Compound & Symmetry & Theory & Mean nearest-neighbour distance of Ag [Å] \\
\hline
orthorhombic Ag3 P2 Pt3 Y2 & Fmm2, orthorhombic & r²SCAN & 2.505 \\